At the ωB97M-V//ωB97X-D3(BJ) level, the gas-phase protolysis Mo((CH3)3CN)2Cl2 + HCOOH → Mo((CH3)3CN)2(HCOO)Cl + HCl shows an Eckart tunnelling correction κ for the highest-energy TS at 100 °C of 1, an Eckart tunnelling correction κ for the highest-energy TS at 200 °C of 1, an Eckart tunnelling correction κ for the highest-energy TS at 300 °C of 1 and an Eckart tunnelling correction κ for the highest-energy TS at 400 °C of 1.

At the r²SCAN ΔSCF on HSE06 geometries level, an added S atom (bonded to 3 O at 1.53 to 1.56 Å; 2.8 Å into the amorphous InGaZnO4 from the interface) at an O vacancy with added S (charge +6; 2.8 Å into the amorphous InGaZnO4 from the interface) in a stack of bilayer of a-SiO$_{2}$ on top of a-InGaZnO$_{4}$ (remark: atoms' shifts narrowly missed their lab check; one small model of the interface; includes a wider rearrangement of the stack; an unsure alignment; atoms move off their sites; the passivant doesn't stay bonded at the defect) shows a S 2p3/2 photoelectron binding energy E$_{b}$ (from the a-InGaZnO$_{4}$ valence-band top, scale anchored to one experimental line) of 166.63 eV.